First-principles data

crystal	system	functional	remark	quadrupole coupling C_Q of ¹⁷O [MHz]
reduced-density amorphous InGaZnO4 (ρ = 5.53 g cm⁻³)	O atom (bonded to 2 In and 1 Ga at 1.89 to 2.11 Å), pristine, quenched model 2	r²SCAN with semicore states	such values missed their lab check; a learned potential made the glass	4.72